Calculated properties

Within optB88-vdW//rev-vdW-DF2, SiH4 on Cp-precovered Mo(110) (2.3 Cp/nm²) (1.75 nm² surface supercell) (remark: the same calculation in rev-vdW-DF2 missed its lab check on clean surfaces; an adsorbed state may be short-lived; it may split as it lands) is found to have an adsorption energy (negative if bound) of -2.32 eV.